[PBEsol+DMFT] Zr2V2SiGe (I4mm): maximum dynamically screened moment of a d shell in the paramagnetic state = 0.231 μB, largest equal-time local magnetic moment of any d shell = 1.872 μB, QP mass enhancement = 1.211
[DFT (r2SCAN)] Pt2RhAl3 (P4/mmm) (remark: doubtful): cell parameter a = 2.936 Å, c-axis length = 9.757 Å